Task: estimate the HSEsol result for a (100)-oriented ZnAlNO surface (Pca21, no. 29) (5.5 Å film).
Answer: ionization energy 6.14 eV

Task: estimate the HISS result for a (11-20)-oriented LuTeH surface (P-6m2, no. 187) (9.6 Å film).
Answer: ionization energy 5.50 eV

Task: estimate the rev-vdW-DF2 result for a sheet of TaSe2H (R3m) (2 layers).
Answer: ionization energy 5.83 eV

Q: What does DFT (r2SCAN) give for the (100) surface of CaMnOS (Cmc21) (5.6 Å film) (remark: not the ground state)?
A: The ionization energy is 3.80 eV.

Task: estimate the optB88-vdW result for a (11-20)-oriented Cs4ZnAs2 surface (R-3m, no. 166) (9.2 Å film).
Answer: ionization energy 1.95 eV

Task: estimate the hybrid DFT (HSE06) result for a sheet of Sn2PtSe6 (R-3) (1 layer).
Answer: ionization energy 6.61 eV

Task: estimate the HISS+SOC result for a (100)-oriented RaAgSF surface (P4/nmm, no. 129) (6.4 Å film).
Answer: ionization energy 4.57 eV

Q: What does hybrid DFT (HSE06) give for a (100) film of Na4InBr5 (about 14 Å thick ({310} on the underlying cubic axes), with Li for the outermost Na)?
A: The ionization energy is 4.83 eV.

Q: What does DFT (r2SCAN) give for a (010)-oriented CdHgSe2 surface (Cm, no. 8) (8.7 Å film)?
A: The ionization energy is 5.76 eV.

Q: What does DFT (r2SCAN) give for a (001)-oriented TaIrO4 surface (C2/m, no. 12) (12.7 Å film)?
A: The ionization energy is 4.36 eV.

Q: What does DFT (PBEsol) give for the (010) surface of Cd5S3Se2 (Cm) (4.2 Å film)?
A: The ionization energy is 5.87 eV.

Q: What does r2SCAN+rVV10 give for a (11-20)-oriented Pb4CdSTe4 surface (R-3m, no. 166) (8.8 Å film)?
A: The ionization energy is 4.98 eV.